formula; system; method; remark; result
near-interface Zn_Al in an a-Al2O3/a-In3GaZn2O8 stack; within a-Al2O3, 1.3 Å beyond interface 1, first shell of 4 O; HISS; "one site in one model; includes a wider rearrangement of the stack; involves a charge at which the stack's own anions bond to each other; the same calculation in HSE06 missed its lab check"; E_t − E_v (+1/-1), a-In3GaZn2O8 1.69 eV
near-interface N_O in an a-HfO2/a-In3GaZn2O8 stack; distance from interface 1 into the amorphous In3GaZn2O8: 2.6 Å; HISS; "one site in one model; the glass itself may hold the carrier; includes a wider rearrangement of the stack; its depth differs with its charge; the same calculation in HSE06 missed its lab check"; E_t − E_v (+4/-1), a-In3GaZn2O8 2.30 eV